First-principles data

crystal; symmetry; functional; result
LaSbS3; P2_1/c, no. 14; hybrid DFT (HSE06); "electronic permittivity 6.68; refractive index 2.59; birefringence 0.108; reflectance below the gap 0.196; electronic polarisability 20.1 Å³ per formula unit"
MnGa4O8; C2/m, no. 12; hybrid DFT (HSE06); "electronic permittivity 4.17; refractive index 2.04; birefringence 0.237; reflectance below the gap 0.117; electronic polarisability 17.3 Å³ per formula unit"
ZrSnO4; Cmmm, no. 65; DFT (r2SCAN); "electronic permittivity 4.32; ionic permittivity 14.1; refractive index 2.08; birefringence 0.148; reflectance below the gap 0.123; electronic polarisability 9.42 Å³ per formula unit"
RbPb2Br5; I4/mcm; r2SCAN and r2SCAN+rVV10; "electronic permittivity 4.54; ionic permittivity 24.8; refractive index 2.13; birefringence 0.257; reflectance below the gap 0.130; electronic polarisability 32.8 Å³ per formula unit"
CuCo2(AsO4)2; P-1, no. 2; r2SCAN+U and HSE06; "electronic permittivity 3.46; ionic permittivity 3.88; refractive index 1.86; birefringence 0.115; reflectance below the gap 0.090; electronic polarisability 16.8 Å³ per formula unit"
stibivanite (VSb2O5); C2/c; r2SCAN+U and HSE06; "electronic permittivity 4.30; ionic permittivity 5.96; refractive index 2.07; birefringence 0.111; reflectance below the gap 0.122; electronic polarisability 15.2 Å³ per formula unit"
Rb2PdSe2; Immm, no. 71; hybrid DFT (HSE06); "electronic permittivity 5.51; refractive index 2.35; birefringence 0.966; reflectance below the gap 0.162; electronic polarisability 20.7 Å³ per formula unit"
Sr2Co(BO3)2; C2/m, no. 12; hybrid DFT (HSE06); "electronic permittivity 3.16; refractive index 1.78; birefringence 0.089; reflectance below the gap 0.078; electronic polarisability 12.5 Å³ per formula unit"
ZnAlF5·2H2O; Imma, no. 74; DFT (r2SCAN); "electronic permittivity 2.10; ionic permittivity 5.05; refractive index 1.45; birefringence 0.040; reflectance below the gap 0.034; electronic polarisability 7.71 Å³ per formula unit"
Mn2GeS4; Pnma; r2SCAN and HSE06; "electronic permittivity 5.98; ionic permittivity 6.32; refractive index 2.45; birefringence 0.158; reflectance below the gap 0.176; electronic polarisability 21.1 Å³ per formula unit"
lithium fluorosilicate; P321, no. 150; hybrid DFT (HSE06); "electronic permittivity 1.91; refractive index 1.38; birefringence 0.007; reflectance below the gap 0.026; electronic polarisability 4.80 Å³ per formula unit"
LaYF6; P42/m; hybrid DFT (HSE06); "electronic permittivity 2.36; refractive index 1.54; birefringence 0.005; reflectance below the gap 0.045; electronic polarisability 8.68 Å³ per formula unit"